First-principles data

r2SCAN with the gap of HSE06, with independent particles predicts that tetragonal ordered PbZr₀.₅Ti₀.₅O₃ (I4mm) has an extinction coefficient κ of the film at a wavelength of 532 nm of 0.00 and a Re(ñ) of the film at 532 nm of 2.48. r2SCAN with the gap of HSE06, with independent particles predicts that orthorhombic Ba₂CdAs₂ (Cmc2₁) has an extinction coefficient κ of the film at a wavelength of 532 nm of 0.72 and a Re(ñ) of the film at 532 nm of 3.83. r2SCAN with the gap of HSE06, with independent particles gives double perovskite Ba₂CaTeO₆ an extinction coefficient κ of the film at a wavelength of 532 nm of 0.00 and a Re(ñ) of the film at 532 nm of 1.91. r2SCAN with the gap of HSE06, with independent particles predicts that orthorhombic Bi₂WO₆ (bismuth tungstate) (Aea2) has an extinction coefficient κ of the film at a wavelength of 532 nm of 0.00 and a Re(ñ) of the film at 532 nm of 2.40. r2SCAN with the gap of HSE06, with independent particles predicts that Cs2In2(Te4O10)(TeO3)2 (P-1) has an extinction coefficient κ of the film at a wavelength of 532 nm of 0.00 and a Re(ñ) of the film at 532 nm of 1.96. r2SCAN with the gap of HSE06, with independent particles predicts that tetragonal ordered BaZr₀.₇₅Ti₀.₂₅O₃ (P4/mmm) has an extinction coefficient κ of the film at a wavelength of 532 nm of 0.00 and a Re(ñ) of the film at 532 nm of 2.16. r2SCAN with the gap of HSE06, with independent particles predicts that titanium dioxide(B) has an extinction coefficient κ of the film at a wavelength of 532 nm of 0.00 and a Re(ñ) of the film at 532 nm of 2.32. r2SCAN with the gap of HSE06, with independent particles predicts that trigonal Mg₃Nb₆O₁₁ (P3̄m1) has an extinction coefficient κ of the film at a wavelength of 532 nm of 0.07 and a Re(ñ) of the film at 532 nm of 3.23. r2SCAN with the gap of HSE06, with independent particles predicts that orthorhombic K₃AuGe₄ (Pmmn) has an extinction coefficient κ of the film at a wavelength of 532 nm of 1.38 and a Re(ñ) of the film at 532 nm of 3.29. r2SCAN with the gap of HSE06, with independent particles predicts that tetragonal zinc orthotitanate has an extinction coefficient κ of the film at a wavelength of 532 nm of 0.00 and a Re(ñ) of the film at 532 nm of 2.17.